Simulation summary

low-density a-InGaZnO4 (ρ = 4.75 g/cm³), O atom (bonded to 1 In, 1 Ga and 1 Zn; 2.69 Å from the defect) at interstitial H (charge +1; as a hydroxyl; nearest metals In at 2.5 Å, In at 2.6 Å, In at 2.7 Å, Zn at 2.9 Å and Ga at 3.2 Å) | r2SCAN meta-GGA (remark: such values missed their lab check; a learned potential made the glass) | ¹⁷O quadrupole coupling constant (C_Q) 5.52 MHz | quadrupolar asymmetry 0.14